RhIr2Te6 (space group C2/m), (110) surface, 7.9 Å film
functional: DFT-LDA
calculated band gap: 0.0 eV

LiBa2ReN4 (space group #11), W at the Re position (W_Re), W doping level: 12.5%
functional: WC
net spin moment of the cell: 0.999 μB
largest spin moment on one atom: 0.531 μB

VNbO4 (space group #13), N at the O position (N_O) (next to 2 Nb and 1 V), site fraction 1/16
functional: r²SCAN+rVV10
remark: doubtful: it includes the strain energy of another functional's geometry
substitution energy: 3.4 eV

orthorhombic NiGe
functional: r²SCAN
density of states within about 0.4 eV of the Fermi level: 0.305 states/eV per atom

V5Se3S (space group Cm)
functional: GGA-PBEsol
energy of formation: -0.8 eV per atom

LiTl2GaF6 (space group P-3m1), (11-20) surface, 8.8 Å film
functional: HSEsol
calculated smallest direct gap: 6.067 eV

TiWMoAl9 (space group #42), Si at the Al position (Si_Al) (next to 8 Al, 1 Mo, 1 Ti and 2 W), site fraction 1/27
functional: GAM
remark: doubtful: it includes the strain energy of another functional's geometry
substitution energy: -0.2 eV

PrAlH6 (space group R-3m), (11-20) surface, 15.7 Å film
functional: GGA-PBEsol
net moment: 0.2 μB per atom

TaMoN (space group #129)
functional: LAK
density of states within about 0.4 eV of the Fermi level: 0.222 states/eV per atom

Y6Sb5Se (space group #12)
functional: MACE-MPA-0 (machine-learned potential)
shear modulus (Hill average): 36.74 GPa
Young's modulus (Hill average): 91.27 GPa
Poisson's ratio (Hill average): 0.242
longitudinal speed of sound in a polycrystal: 4.317 km/s
transverse speed of sound in a polycrystal: 2.519 km/s
elastic Debye temperature: 270.2 K

Ba3LaO4 (space group #139)
functional: r²SCAN+D4
energy of formation: -2.9 eV per atom

MgLaGa2Al(100) surface (space group #119), 8.6 Å thick layer
functional: v2-sregTM
work function: 3.9 eV